{"formula": "AgPbAsS3", "sg": "P21/c", "case": "(001) surface, 10.9 Å film", "xc": "DFT (r2SCAN)", "EA [eV]": 3.7}
{"formula": "Rb2HfF6", "sg": "P-3m1", "xc": "DFT (r2SCAN)", "computed band gap Eg [eV]": 8.2}
{"formula": "Sr5O4", "sg": "I4/m", "case": "(1 0 1) facet, 8.8 Å thick layer", "xc": "mTASK", "computed band gap Eg [eV]": 0.0}
{"formula": "HfTi5In6", "sg": "Immm", "xc": "r2SCAN+SOC", "D(E) averaged from about 0.4 eV below to about 0.4 eV above EF [states/eV per atom]": 0.732}
{"formula": "Ba2VO4", "sg": "I4/mmm", "case": "(0 0 1) facet, 13.3 Å thick layer", "xc": "MS0", "magnetization M [μB/atom]": 0.1}
{"formula": "Ti2AlO5", "sg": "Cmcm", "case": "(0 0 1) facet, 9.7 Å thick layer", "xc": "DFT (PBEsol)", "work function Φ [eV]": 3.1}
{"formula": "Sc3ZnO", "sg": "Pm-3m", "xc": "DFT (LDA)", "D(E) averaged from about 0.4 eV below to about 0.4 eV above EF [states/eV per atom]": 0.531}
{"formula": "Ca2RuH6", "sg": "Fm-3m", "xc": "WC", "longitudinal sound velocity vl (polycrystalline) [km s⁻¹]": 5.902, "shear sound speed (polycrystalline) [km s⁻¹]": 3.598, "θD^el [K]": 547.5}
{"formula": "InAlS3", "sg": "C2/m", "case": "neutral Al on the In site (AlIn), periodic cell with 30 atoms", "xc": "r2SCAN+D3(BJ)", "computed widest gap in the density of states around EF [eV]": 1.845, "computed HOMO-LUMO gap [eV]": 1.845}
{"formula": "Ba2TaO4", "sg": "I4/mmm", "case": "(0 0 1) facet, 6.6 Å thick layer", "xc": "MGGAC", "remark": "doubtful", "work function Φ [eV]": 2.7}
{"formula": "KGdTe2", "sg": "R-3m", "case": "neutral vacant K site (VK), periodic cell with 28 atoms", "xc": "DFT (PBEsol)", "remark": "doubtful", "total magnetization of the cell [μ_B]": 48.49, "largest on-site spin moment [μ_B]": 6.956}
{"formula": "BaPb4Te4S", "sg": "Immm", "xc": "MS1", "remark": "doubtful: it includes the strain energy of another functional's geometry", "energy relative to the composition-weighted average of BaPb4Te5 and BaPb4S5 in their Immm forms [meV atom⁻¹]": 8.548}
{"formula": "NbMo7", "sg": "P4/mmm", "case": "Ti-for-Mo substitution (TiMo) (site 1 of 4), 1 out of 28", "xc": "DFT (PBEsol)", "ΔE_sub [eV]": -0.7}
{"formula": "K2ZrTaO6", "sg": "Fm-3m", "case": "Hf-for-Zr substitution (HfZr), 1 out of 4", "xc": "OFR2", "D(E) averaged from about 0.4 eV below to about 0.4 eV above EF [states/eV per atom]": 0.484}
{"formula": "stannite Ag2ZnSnS4", "case": "Cd-for-Ag substitution (CdAg), 1 out of 8", "xc": "hybrid DFT (HSE06)", "remark": "doubtful: it includes the strain energy of another functional's geometry", "ΔE_sub [eV]": 0.1}
{"formula": "NbAuAl", "sg": "P-6m2", "case": "neutral Au-on-Nb antisite, 36-atom cell, from the pure elements", "xc": "DFT (PBEsol)", "defect formation energy [eV]": 0.0}
{"formula": "AgIn4", "sg": "I4/m", "case": "(001) surface, 7.3 Å film", "xc": "r2SCAN+SOC", "remark": "doubtful: the cell's symmetry or starting geometry may have kept it from a lower structure", "D(E) averaged from about 0.2 eV below to about 0.2 eV above EF [states/eV per atom]": 0.452}
{"formula": "CaRu2C2", "sg": "I4/mmm", "xc": "PET-OMat-S (machine-learned potential)", "elastic constant C44 [GPa]": 18.10, "VRH Poisson's ratio": 0.289}
{"formula": "La5FeAg2", "sg": "Pbam", "case": "(0 1 0) facet, 18.3 Å thick layer", "xc": "hybrid DFT (HSE06)", "D(E) averaged from about 0.2 eV below to about 0.2 eV above EF [states/eV per atom]": 0.829}
{"formula": "InTaO3", "sg": "C2/m", "xc": "DFT (PBEsol)", "lowest Γ-point phonon frequency excluding acoustic modes (imaginary reported as negative) [1/cm]": 12.92}
{"formula": "K2InBiCl6", "sg": "R3", "xc": "hybrid DFT (HSE06)", "computed widest gap in the density of states around EF [eV]": 3.173, "computed HOMO-LUMO gap [eV]": 3.173}
{"formula": "La3Ir3Ga2", "sg": "P2_1/m", "case": "neutral vacant Ir site (VIr) (8-fold site), periodic cell with 32 atoms", "xc": "DFT (r2SCAN)", "mean radial shift ⟨Δr⟩ of the defect's first neighbours (negative if inward) [Å]": 0.052, "max. displacement of host atoms [Å]": 0.134}
{"formula": "Sc3Ni8Sn", "sg": "Cm", "case": "neutral Sc on the Ni site (ScNi) (site 2 of 4), 36-atom supercell, elemental reference states", "xc": "PET-OMat-S (machine-learned potential)", "defect formation energy [eV]": 1.2}
{"formula": "MgCu2SiS4", "sg": "Pmn2_1", "case": "Hf-for-Cu substitution (HfCu), 1 out of 8", "xc": "hybrid DFT (HSE06)", "remark": "doubtful: differences from other cells or methods may come from unequal k-meshes, smearings or other settings", "largest on-site spin moment [μ_B]": 0.348}